First-principles data

compound  symmetry  system  theory  result
beta-HgS  F-43m  -1.2% [111] uniaxial strain  WC  ΔE vs. the undeformed cell 0.747 meV per atom; uniaxial stress (+ tensile, − compressive) -0.731 GPa
tetragonal PtS  -  (001) in-plane biaxial strain of +0.75%  PET-OMAD-S (machine-learned potential)  ΔE vs. the undeformed cell 0.850 meV per atom; ⟨σ∥⟩ (tension positive) 0.974 GPa